First-principles data

DFT (r2SCAN) gives a neutral nitrogen vacancy defect (Vac$_{N}$) (next to 2 Hf and 4 Ti) in ordered Hf$_{0.25}$Ti$_{0.75}$N (space group I4/mmm) (32-atom supercell, referenced to the pure elements) a formation enthalpy of 3.47 eV.
DFT (r2SCAN) predicts that the neutral indium self-interstitial (In$_{i}$) in ordered In$_{0.5}$Ga$_{0.5}$P (space group Cm) (32-atom supercell, referenced to the pure elements) has a formation enthalpy of 4.18 eV.
DFT (r2SCAN) predicts that a neutral Ga-on-Sb antisite (site 4 of 4) in Ga5AlAs2Sb4 (space group Pmm2) (24-atom cell, from the pure elements) (remark: doubtful) has a formation enthalpy of 1.49 eV.
DFT (r2SCAN) gives a neutral Fe vacancy in BaLa2FeS5 (space group I4/mcm) (36-atom cell, from the pure elements) a formation enthalpy of 0.93 eV.
DFT (PBEsol) gives a neutral Rb antisite on the K site in RbKCa2Sb2 (space group P4mm) (24-atom supercell, referenced to the pure elements) a formation enthalpy of -0.04 eV.
DFT (PBEsol) gives the neutral potassium self-interstitial (K$_{i}$) in KLaGeSe$_4$ (space group P2$_1$) (28-atom supercell, referenced to the pure elements) a formation enthalpy of -0.30 eV.
DFT (r2SCAN) gives neutral antisite gallium on the aluminum sublattice (Ga$_{Al}$) in chalcopyrite Ga$_{0.5}$Al$_{0.5}$As (40-atom supercell, referenced to the pure elements) a formation enthalpy of 0.34 eV.
hybrid DFT (HSE06) gives a neutral Nb interstitial in ScAlNb2O8 (space group Cm) (36-atom cell, from the pure elements) (remark: doubtful: the cell isn't fully relaxed) a formation enthalpy of 2.75 eV.
DFT (r2SCAN) gives a neutral carbon interstitial defect (C$_{i}$) in Rh$_2$ZnIn$_5$ (space group P4$_2$/m) (32-atom supercell, referenced to the pure elements) a formation enthalpy of 3.16 eV.
DFT (PBEsol) predicts that a neutral Ge vacancy in SnGeSeTe (space group Pm) (32-atom cell, from the pure elements) has a formation enthalpy of 0.62 eV.
MACE-MPA-0 (machine-learned potential) gives a neutral Zr vacancy (8-fold site) in Zr5Sn3S (space group P63/mcm) (36-atom cell, from the pure elements) a formation enthalpy of 2.14 eV.
hybrid DFT (HSE06) predicts that a neutral Te vacancy (site 5 of 6) in MgHg2Zn3Te6 (space group P3m1) (48-atom cell, from the pure elements) (remark: doubtful: it includes the strain energy of another functional's geometry) has a formation enthalpy of 2.20 eV.
r2SCAN+D3(BJ) predicts that a neutral selenium vacancy defect (Vac$_{Se}$) in SrScAgSSe$_2$ (space group Cmcm) (36-atom supercell, referenced to the pure elements) has a formation enthalpy of 2.93 eV.
r2SCAN+rVV10 gives the V(Co)⁰ defect in K5CoSeO2 (space group #123) (36-atom supercell, referenced to the pure elements) a formation enthalpy of 2.49 eV.
rVV10 predicts that a neutral Se vacancy (site 6 of 7) in TaW3SSe7 (space group P3m1) (36-atom cell, from the pure elements) has a formation enthalpy of 3.00 eV.
PET-MAD-S 1.6 (machine-learned potential) gives a neutral Cu vacancy (site 1 of 2) in InCu3O2 (space group Ibam) (36-atom cell, from the pure elements) a formation enthalpy of 0.10 eV.
DFT (r2SCAN) gives a neutral Rh-on-Nb antisite in Nb6MnRh (space group Pm-3) (32-atom cell, from the pure elements) (remark: doubtful: the cells may be in different spin or electronic states, so their differences needn't come from the stated change) a formation enthalpy of -2.22 eV.
DFT (LDA) predicts that a neutral oxygen vacancy defect (Vac$_{O}$) in K$_4$OBr$_2$ (space group I4/mmm) (35-atom supercell, referenced to the pure elements) (remark: doubtful: it includes the strain energy of another functional's geometry) has a formation enthalpy of 4.47 eV.
hybrid DFT (HSE06) gives a neutral Mn vacancy (next to 8 Al and 4 Mn) in Mn4GaAl3 (space group Pmmm) (32-atom cell, from the pure elements) (remark: doubtful: it includes the strain energy of another functional's geometry) a formation enthalpy of 0.56 eV.
MACE-MPA-0 (machine-learned potential) gives a neutral platinum vacancy defect (Vac$_{Pt}$) in LaPt$_2$Al$_3$ (space group P6/mmm) (36-atom supercell, referenced to the pure elements) a formation enthalpy of 2.31 eV.
DFT (r2SCAN) predicts that neutral antisite scandium on the aluminum sublattice (Sc$_{Al}$) (site 2 of 2) in Sc$_2$InAl$_3$N$_6$ (space group P-3m1) (48-atom supercell, referenced to the pure elements) has a formation enthalpy of -1.18 eV.
r2SCAN+rVV10 gives a neutral indium vacancy defect (Vac$_{In}$) (site 3 of 4) in In$_2$GaSb$_3$ (space group P3m1) (36-atom supercell, referenced to the pure elements) (remark: doubtful) a formation enthalpy of 2.40 eV.
MACE-MPA-0 (machine-learned potential) predicts that a neutral platinum vacancy defect (Vac$_{Pt}$) in PtBi$_2$ (space group P-3m1) (Bi-rich environment, 27 atoms per supercell) (remark: doubtful: it relaxed to a cell whose proportions differ from the given one's by over 8%) has a formation enthalpy of 0.37 eV.
hybrid DFT (HSE06) gives a neutral S vacancy (next to 1 Hf and 2 V) in a sheet of HfVS2Se2 (36-atom cell, from the pure elements) (remark: doubtful: it includes the strain energy of another functional's geometry) a formation enthalpy of 0.56 eV.